## GaN, N self-interstitial adjacent to Al substituting for Ga, charge 0, C1 symmetry, local vibrational mode: the 5th highest of 6, in a phonon gap
r2SCAN results
remark: its lab check passed, but had no case like this
harmonic wavenumber shift Δν for ¹⁵N-for-¹⁴N substitution at the defect's nitrogen atom: -0.3 cm-1